DFT results

[r2SCAN+rVV10] clean Ru(0001), tricarbonyl(trimethylenemethane)ruthenium adsorbed on a full inhibitor layer of 2,2,6,6-tetramethyl-3,5-heptanedione (enol) (bound by Hthd → C11H19O2* + ½ H2; 1.9 per nm²), 1.57 nm² surface unit cell (remark: not checked against measurements; the adsorbed precursor has a lower state, perhaps behind a barrier): molecular adsorption energy (negative if bound) = -0.60 eV
[rev-vdW-DF2//r2SCAN+rVV10] amorphous SiO2 surface bearing 4.1 OH groups per nm², (cyclopentadienyl)tris(dimethylamido)hafnium adsorbed on a full inhibitor layer of (dimethylamino)trimethylsilane (bound by SiMe3(NMe2) + H* → SiC3H9* + C2H7N; 2.8 per nm²), less one molecule per cell,, 1.45 nm² surface unit cell (remark: not checked against measurements; one patch of a glass that a learned potential made; the slab has a lower form): molecular adsorption energy (negative if bound) = -0.70 eV
[ωB97M-V//r2SCAN+rVV10] amorphous Si3N4 surface with 4.3 NH2 nm⁻² and 4.3 NH nm⁻², HfCl4 adsorbed on a full inhibitor layer of acetylacetone (enol) (bound by Hacac + NH2* → C5H7O2* + NH3; 3.4 per nm²), less one molecule per cell,, 1.16 nm² surface unit cell (remark: not checked against measurements; one patch of a glass that a learned potential made; the slab has a lower form): molecular adsorption energy (negative if bound) = -1.56 eV
[ωB97M-V//r2SCAN+rVV10] amorphous HfO2 with 6.7 OH per nm², tetrakis(dimethylamido)hafnium adsorbed on a full inhibitor layer of iodoethane (bound by EtI → C2H5* + I*; 1.7 per nm²), 1.19 nm² cell (remark: not checked against measurements; crowded by its periodic images; includes a rearrangement of the surface; one patch of a glass that a learned potential made): molecular adsorption energy (negative if bound) = -1.18 eV
[r2SCAN+rVV10] pristine TiN(100), bis(ethylcyclopentadienyl)ruthenium adsorbed on a full inhibitor layer of acetic acid (bound by AcOH → C2H3O2* + ½ H2; 5.6 per nm²), less one molecule per cell,, 1.78 nm² surface unit cell (remark: not checked against measurements; its electronic state is in doubt): molecular adsorption energy (negative if bound) = -1.34 eV
[HSE06-D3(BJ)//r2SCAN+rVV10] amorphous Al2O3 surface bearing 7.2 OH groups per nm², tricarbonyl(2,3-dimethylbutadiene)ruthenium adsorbed, 1.11 nm² surface unit cell (remark: not checked against measurements; one patch of a glass that a learned potential made; the slab has a lower form): molecular adsorption energy (negative if bound) = -1.04 eV
[r2SCAN+rVV10] clean W(110), tricarbonyl(cycloheptatriene)molybdenum adsorbed on a full inhibitor layer of trimethoxy(propyl)silane (bound by Si(nPr)(OMe)3 → SiC5H13O2* + CH2O* + ½ H2; 2.0 per nm²), 1.48 nm² surface unit cell (remark: not checked against measurements): molecular adsorption energy (negative if bound) = -0.88 eV
[RPBE//r2SCAN+rVV10] clean Cu(111), hydridodimethylaluminium adsorbed, 0.88 nm² surface unit cell (remark: not checked against measurements): molecular adsorption energy (negative if bound) = -0.57 eV